Simulation summary

Ca$_{3}$V$_{12}$SbO$_{32}$ in Cm / HSE06 / density ρ 3.46 g/cm^3 / decomposition energy ΔE$_{d}$ (compound minus competing phases) 35 meV per atom